{"formula": "orthorhombic Al₃AsSb₂", "sg": "Imm2, No. 44", "xc": "DFT-PBEsol", "bulk modulus B [GPa]": 59}
{"formula": "orthorhombic BeS₂", "sg": "Cccm, No. 66", "xc": "DFT-PBEsol", "bulk modulus B [GPa]": 39}
{"formula": "Hg3ZnSSe3", "sg": "R3m", "case": "on the lattice of Cd3ZnSSe3", "xc": "DFT-PBE", "bulk modulus B [GPa]": 53}
{"formula": "trigonal Ga₃AlN₃P", "sg": "P3m1, No. 156", "xc": "PET-MAD-S 1.6 (machine-learned potential)", "bulk modulus B [GPa]": 144}
{"formula": "rhombohedral ordered Ge₀.₂₅Si₀.₇₅", "sg": "R3̄m, No. 166", "xc": "DFT-PBEsol", "bulk modulus B [GPa]": 88}
{"formula": "cubic ZrC (zirconium carbide)", "sg": "Fm3̄m, No. 225", "case": "constrained to the TiC lattice", "xc": "DFT-PBEsol", "bulk modulus B [GPa]": 578, "experiment": "unstrained ZrC (NaCl type (B1), Fm-3m): bulk modulus 214.2 GPa (298 K, sample density 6.118 g/cm3)"}
{"formula": "W3MoTe8", "sg": "P-6m2", "xc": "rVV10", "bulk modulus B [GPa]": 41}
{"formula": "tetragonal Ba₂AlTaO₆ (barium aluminum tantalate)", "sg": "P4/mmm, No. 123", "xc": "DFT-PBE", "bulk modulus B [GPa]": 155}
{"formula": "hexagonal BaY₂Zr", "sg": "P6̄m2, No. 187", "xc": "PET-MAD-S 1.6 (machine-learned potential)", "bulk modulus B [GPa]": 30}
{"formula": "cubic SrScIr₄", "sg": "F4̄3m, No. 216", "xc": "SevenNet-l3i5 (machine-learned potential)", "bulk modulus B [GPa]": 189}
{"formula": "tetragonal AgO (silver(I,III) oxide)", "sg": "P4₂/mmc, No. 131", "xc": "RPBE", "bulk modulus B [GPa]": 88}
{"formula": "vacancy-ordered double perovskite rubidium hexabromoplatinate", "xc": "DFT-PBE", "bulk modulus B [GPa]": 10}
{"formula": "orthorhombic Cs₄GaVAs₄", "sg": "I222, No. 23", "xc": "PET-OMat-S (machine-learned potential)", "bulk modulus B [GPa]": 15}
{"formula": "rhombohedral Li₄CoAuIn₂", "sg": "R3m, No. 160", "xc": "MACE-MPA-0 (machine-learned potential)", "bulk modulus B [GPa]": 52}
{"formula": "tetragonal Co₂Ni", "sg": "P4/nmm, No. 129", "xc": "MACE-MPA-0 (machine-learned potential)", "bulk modulus B [GPa]": 209}
{"formula": "monoclinic ordered SnS₀.₂₅Se₀.₂₅Te₀.₅", "sg": "P2/m, No. 10", "xc": "MACE-MPA-0 (machine-learned potential)", "bulk modulus B [GPa]": 43}
{"formula": "InGaSb2", "sg": "P3m1", "xc": "PET-OMat-S (machine-learned potential)", "bulk modulus B [GPa]": 39}
{"formula": "rhombohedral NbRe₃S₄Te₄", "sg": "R3m, No. 160", "xc": "PET-MAD-S 1.6 (machine-learned potential)", "bulk modulus B [GPa]": 63}
{"formula": "Zn4SeTe3", "sg": "R3m", "xc": "Stillinger-Weber (force field)", "bulk modulus B [GPa]": 64}
{"formula": "orthorhombic Ta₂C₃", "sg": "Pnma, No. 62", "xc": "PET-OMAD-S (machine-learned potential)", "bulk modulus B [GPa]": 244}
{"formula": "rhombohedral ordered In₀.₂Ga₀.₈As₀.₄Sb₀.₆", "sg": "R3m, No. 160", "xc": "PET-OMat-S (machine-learned potential)", "bulk modulus B [GPa]": 47}
{"formula": "tetragonal ordered SnS₀.₅Se₀.₅", "sg": "P4/mmm, No. 123", "xc": "SevenNet-l3i5 (machine-learned potential)", "bulk modulus B [GPa]": 54}
{"formula": "CuAu-ordered InGaP2", "sg": "P-4m2", "xc": "PET-MAD-S 1.6+D3(BJ) (machine-learned potential)", "bulk modulus B [GPa]": 74}
{"formula": "TiNbCuAl5", "sg": "P4/mmm", "xc": "PET-MAD-S 1.6 (machine-learned potential)", "bulk modulus B [GPa]": 115}
{"formula": "orthorhombic ordered InP₀.₈₇₅As₀.₁₂₅", "sg": "Fmm2, No. 42", "xc": "PET-OMAD-S (machine-learned potential)", "bulk modulus B [GPa]": 63}
{"formula": "monoclinic Cd₆SSe₂Te₃", "sg": "C2, No. 5", "xc": "PET-OMAD-S (machine-learned potential)", "bulk modulus B [GPa]": 61}
{"formula": "trigonal Cd₃Zn₃S₄Se₂", "sg": "P3m1, No. 156", "xc": "Stillinger-Weber (force field)", "bulk modulus B [GPa]": 72}
{"formula": "orthorhombic Hf₃Ta₅N₈", "sg": "Pmm2, No. 25", "xc": "PET-OMat-S (machine-learned potential)", "bulk modulus B [GPa]": 318}
{"formula": "tetragonal Gd₂YO₂", "sg": "I4/mmm, No. 139", "xc": "MACE-MPA-0 (machine-learned potential)", "bulk modulus B [GPa]": 60}
{"formula": "CoPdNiSi6", "sg": "P3m1", "xc": "MACE-MPA-0 (machine-learned potential)", "bulk modulus B [GPa]": 168}
{"formula": "La2PbTiO6", "sg": "R-3", "xc": "PBE+U", "bulk modulus B [GPa]": 92}
{"formula": "rhombohedral RbTe₂Se₆", "sg": "R3̄m, No. 166", "xc": "PET-MAD-S 1.6 (machine-learned potential)", "bulk modulus B [GPa]": 22}